Calculated properties

At the PBEsol level, a neutral Zn_Rh center (next to 2 Ir, 8 Rh and 2 Zn) in intermetallic IrRh₆Zn in P4/mmm (32-atom simulation cell) shows an electronic DOS in a window of about ±0.4 eV centered on the Fermi energy of 1.078 states/eV per atom.